{"compound": "orthorhombic H1 K3 O1 S4 W1", "space_group": "Pmn21, no. 31", "method": "r²SCAN with spin–orbit coupling", "VB spin splitting [meV]": 0.00, "spin-splitting energy ΔE (CB) [meV]": 7, "coefficient α of the linear-in-k spin splitting in the conduction band [eV Å]": 0.06}
{"compound": "YInS3", "space_group": "P21/m", "method": "r²SCAN with spin–orbit coupling", "VB spin splitting [meV]": 0.00, "valence-band linear Rashba/Dresselhaus spin-splitting coefficient [eV Å]": 0.00, "spin-splitting energy ΔE (CB) [meV]": 0.00, "coefficient α of the linear-in-k spin splitting in the conduction band [eV Å]": 0.00}
{"compound": "DySBr", "space_group": "Pmmn", "method": "r²SCAN+rVV10", "remark": "4f levels left out", "computed lowest direct bandgap [eV]": 3.14}
{"compound": "tetragonal Al1 Zn8", "space_group": "I4/mmm, no. 139", "method": "r2SCAN meta-GGA", "reflectivity at 450 nm [%]": 74, "reflectivity at 550 nm [%]": 90, "reflectivity at 633 nm [%]": 96, "reflectivity at 650 nm [%]": 96}